First-principles data

compound & symmetry & case & functional & remark & result \\
\hline
Ti2CSi & Pmc21 & - & HSE06 & - & electronic density of states near the Fermi level (within about 0.2 eV) 0.128 states/eV per atom \\
ordered In0.25Ga0.75P0.5As0.5 & Pm & in the unit cell of InGa3P2Sb2 & PBEsol & - & calculated band gap 0.00 eV \\
tungsten diarsenide (WAs2) & C2/m & under uniaxial strain of +3% in the [010] direction & PBEsol & - & mean atomic volume 16.9 Å³ per atom \\
YPt3Ga4 & P4/mmm & - & HSE06 & - & mean atomic volume 18.2 Å³ per atom \\
ordered GaP0.8Sb0.2 & I-4m2 & in the unit cell of Ga5As4Sb & HSE06 & - & calculated lowest direct bandgap 0.964 eV \\
SnInPd & P63mc & - & PBEsol & - & bulk resistivity at room temperature 13.8 μΩ cm \\
Nb3TiTa2 & R-3m & in the unit cell of Ta2Nb3V & mBEEF & - & electronic density of states near the Fermi level (within about 0.2 eV) 1.138 states/eV per atom \\
BS & R3m & - & r2SCAN+rVV10 & - & formation energy from the elements -0.53 eV/atom \\
HgNa2Cs2Sb2 & R-3m & - & r²SCAN & - & mean atomic volume 45.1 Å³ per atom \\
Ag3AsSe4 & P-43m & -2.4% biaxial strain in the (111) plane & r²SCAN & - & mean atomic volume 25.6 Å³ per atom \\
Mo2Ta3Nb4 & P-3m1 & - & PBEsol & without LO-TO splitting & highest-frequency Γ mode without LO–TO splitting 220 1/cm \\
hafnium(IV) sulfide (HfS2) & R-3m & - & vdW-DF3-opt1 & - & mean atomic volume 22.2 Å³ per atom \\
MgGeAs2 & Pna21 & - & HSE06 & without LO-TO splitting & highest-frequency Γ mode without LO–TO splitting 298 1/cm \\
TaGeSi & P4/mmm & - & r²SCAN & - & ρλ along the c-axis 18.30 10⁻¹⁶ Ω m² \\
TiWSi3C5 & P3m1 & - & OFR2 & - & electronic density of states near the Fermi level (within about 0.2 eV) 0.329 states/eV per atom \\
Ni3Fe6SiGe2 & Imm2 & - & rev-vdW-DF2 & - & electronic density of states near the Fermi level (within about 0.4 eV) 0.846 states/eV per atom; spin polarization around the Fermi energy -41.46 %; largest atomic spin magnetic moment 2.582 Bohr magnetons \\
Al2ZnAu3 & P4/mmm & in the unit cell of Ni3ZnAl2 & HSE06 & - & electronic density of states near the Fermi level (within about 0.2 eV) 0.169 states/eV per atom \\
GaZnAsS & R3m & +1.5% biaxial strain parallel to (0001) & r²SCAN & - & strain along the (0001) plane normal -0.728 % \\
ordered Ti3In0.5Ga0.5N & Fm-3m & - & LDA & - & electronic density of states near the Fermi level (within about 0.4 eV) 1.046 states/eV per atom; highest phonon frequency at q = 0 for the cell used in the calculation 654.9 1/cm \\
Ni3AgAu2In6 & R-3 & - & WC & - & calculated band gap 0.00 eV \\
YRuSi & P4/nmm & on the lattice of YNiSi & r²SCAN & - & electronic density of states near the Fermi level (within about 0.2 eV) 0.659 states/eV per atom; directionally averaged bare plasma frequency 3.699 eV; ħω_p,ab 3.692 eV; Drude ħω_p (c-axis component) 3.713 eV; direction-averaged ρλ 14.47 10⁻¹⁶ Ω m²; basal-plane ρλ 14.19 10⁻¹⁶ Ω m² \\
Ca4Mg4SeSTe6 & Pm & - & PBEsol & - & average high-frequency dielectric constant 5.380; mean long-wavelength refractive index 2.320 \\
Ag2CuCoCa4N2 & I4/mmm & in the unit cell of Sr4CoCuAg2N2 & HSE06 & - & calculated band gap 0.00 eV \\
AgZr2Ti & Cmmm & - & HSE06 & - & mean atomic volume 20.2 Å³ per atom \\